First-principles data

TASK run on oxygen vacancy (V_O) close to the interface between amorphous Al2O3 and amorphous InGa3Zn2O8, 4.9 Å into the a-InGa3Zn2O8 from interface 1 (remark: one site in one model; a metastable level in HSE06; the glass itself may hold the carrier; a lower structure may be missing; the same calculation in HSE06 missed its lab check) finished: thermodynamic charge-state transition energy (+2/+1) measured from the valence band top of amorphous InGa3Zn2O8 = 2.07 eV
ωB97M-V/SMD//B3LYP-D4 run on aqueous cleavage of the Si-O bond of Si(OSiH3)2(SiH3)-OSiH3 (a cluster model of silicon's native oxide) by HF2⁻, 3 extra explicit H2O, [etchant] = 1 M, associative pathway (remark: this method missed its lab check; the change with temperature is unreliable) finished: largest free energy barrier at 80 °C measured from the reactants or any preceding minimum = 62.8 kJ/mol, log10 k (Eyring, per bond, k in s⁻¹, 80 °C, 1 M etchant) = 3.6
rev-vdW-DF2 run on cyclic adsorbate cyclo[CH2CH2CH2CH2CHCH] on a Mo(111) slab finished: shortest C-Mo distance (adsorbate C, surface Mo) = 2.29 Å, shortest H-Mo distance (adsorbate H, surface Mo) = 2.10 Å, C-H bond length of the adsorbed species = 1.14 Å, longest C–C bond in the adsorbed species = 1.55 Å
PBE0-D3(BJ)//ωB97X-D3(BJ) run on gas-phase dissociative ionization e⁻ + BCl(NMe2) → B(NMe2)⁺ + Cl + 2 e⁻ (remark: not checked against measurements) finished: E_th (thermochemical, 0 K) = 12.19 eV
r2SCAN on r2SCAN+rVV10 geometries run on slab model of the monoclinic Hf0.5Zr0.5O2 (-111) surface (P21/c, free-standing, 6 cation layers), Hf and Zr in alternate planes, bare, doped with 2 Gd for Hf and 1 O vacancy per 44 Å² cell, dopants in the outermost cation layer (remark: not checked against measurements) finished: dopant solution energy (bixbyite Gd2O3 consumed, monoclinic HfO2 formed) = -0.384 eV per Gd, change in vacuum-level offset upon doping (face nearer the dopants minus far face) = -1.16 eV
r2SCAN+rVV10 run on a 4-atom Ta cluster on Ru(0001), lowest flat-lying form finished: min. d(Ta–Ta), intracluster = 2.88 Å, d_min to surface Ru = 2.36 Å, Σq_Bader over the cluster atoms = 2.78 e, sum of the Hirshfeld spin moments of the cluster atoms = 0.0 μB, binding energy of the cluster to the surface, relative to the free cluster in the same frozen geometry (positive if bound) = 22.35 eV
scalar-relativistic MP2 run on Cs + W system (two neutral atoms in free space), pair energy minus the sum of the isolated-atom energies, lowest state found (remark: not checked against measurements) finished: V(r = 0.4 Å) = 8621.3 eV, V(r = 0.8 Å) = 810.6 eV, V(r = 0.9 Å) = 505.0 eV, V(r = 1 Å) = 324.0 eV, V(r = 1.1 Å) = 211.2 eV
RPBE ΔSCF on r2SCAN+rVV10 geometries run on pristine Ir(111), C atom (in C8H13Pt; bonded to H and 2 C, and to Ir of the surface; one of 2 alike) of the adsorbed product of the step Pt(MeCp)Me3 → Pt(MeCp)Me2* + Me*, surface coverage 0.98 nm⁻² (remark: its lab check passed, but had no case like this; the product may have lower forms) finished: C 1s core-level binding energy (CLBE, Fermi-level reference, aligned to one measured peak) = 283.71 eV